hafnium nitride iodide (P4/nmm), in the unit cell of ThNI; r²SCAN+D3(BJ); lowest zone-centre optic mode frequency (negative when imaginary): -68.61 cm-1
CaMg2Cd3 (P4/mmm); r²SCAN; lowest zone-centre optic mode frequency (negative when imaginary): 65.60 cm-1